Computed values

Formula	Symmetry	Method	Remark	Bulk modulus B [GPa]	experiment
InBP$_2$	R3m	PET-OMat-S (machine-learned potential)	-	80	-
hexagonal Ta$_2$N	P$\bar{3}$1m	DFT-PBEsol	-	304	Ta2N (phase not stated): bulk modulus = 360 GPa
RbK2B2Ta3O12	Amm2	SevenNet-l3i5+D3(BJ) (machine-learned potential)	-	155	-
chalcopyrite MgSiAs$_2$	-	PET-OMat-S (machine-learned potential)	-	58	-
Sn$_2$Pb$_3$Ge$_5$	C2	MACE-MPA-0 (machine-learned potential)	-	35	-
BaSr	Pm-3m	DFT-PBEsol	-	11	-
rocksalt AlAs	-	PET-OMAD-S (machine-learned potential)	-	89	AlAs (zincblende, F-43m): bulk modulus = 77 GPa
IrNiGaBi	Pmn2$_1$	PET-OMat-S (machine-learned potential)	-	121	-
RbKCu$_6$S$_4$	Cm	PET-MAD-S 1.6 (machine-learned potential)	-	47	-
InGa$_2$Sb$_3$	P3m1	PET-OMat-S (machine-learned potential)	-	39	-
Ag$_5$CuSn$_2$	Pm	PET-OMAD-S (machine-learned potential)	-	96	-
Al$_3$GaPAs$_2$Sb	Cm	DFT-PBEsol	-	69	-
GaAlNP	P3m1	SevenNet-0 (machine-learned potential)	-	89	-
NbW$_2$Mo$_2$	I4mm	PET-MAD-S 1.6 (machine-learned potential)	-	196	-
Ga3Al3N4P2	Cm	PET-OMat-S (machine-learned potential)	-	126	-
TiNb$_5$Cr$_2$C$_4$	Pm	PET-OMat-S (machine-learned potential)	-	211	-
In$_3$Al$_2$PAs$_4$	Cm	PET-OMat-S (machine-learned potential)	-	57	-
MgCdZn$_2$Si$_2$O$_8$	C2	MACE-MPA-0+D3(BJ) (machine-learned potential)	doubtful: it relaxed to a cell whose proportions differ from the given one's by over 8%	85	-
Ni$_2$Au$_2$In$_3$Sn$_3$	P3m1	MACE-MPA-0 (machine-learned potential)	-	70	-
HfZr$_3$N$_4$	Pm$\bar{3}$m	DFT-PBEsol	-	276	-
GdInN$_2$	R$\bar{3}$m	PET-OMat-S (machine-learned potential)	-	139	-
Cs$_2$BiSbO$_4$	C2	DFT (LDA)	doubtful: it relaxed to a cell whose proportions differ from the given one's by over 8%	31	-
PdAuCu$_2$Sn$_2$	I4mm	PET-OMAD-S (machine-learned potential)	-	113	-
Co$_3$NiSi$_2$	P2$_1$/m	DFT (LDA)	-	261	-
Fe$_2$Ni$_3$Al$_5$	C2/m	EAM (force field)	-	74	-
PtBi$_2$	I4/mmm	MACE-MPA-0 (machine-learned potential)	-	42	-
Hf8Al3Ga	P422	SevenNet-l3i5 (machine-learned potential)	-	113	-
YLuN$_2$	P4/mmm	WC	-	174	-
Ga$_3$Al$_3$Sb$_2$P$_4$	Cm	PET-OMAD-S (machine-learned potential)	-	69	-
Fe$_2$PtPd	P4/mmm	DFT-PBE	-	184	-
MgZrNi2In	Cmmm	PET-OMat-S (machine-learned potential)	-	99	-
LaMnRuSi$_2$	I$\bar{4}$m2	PET-OMat-S (machine-learned potential)	-	115	-